First-principles data

Crystal	Symmetry	Theory	Elastic constant (C46) [GPa]
NiPtTe4	#10	r2SCAN+rVV10	-12.4